Calculated properties

TiCu₂SeTe₂ (Cmc2₁), -0.5% uniaxial strain along [010]
functional: r²SCAN
theoretical electronic band gap: 0.00 eV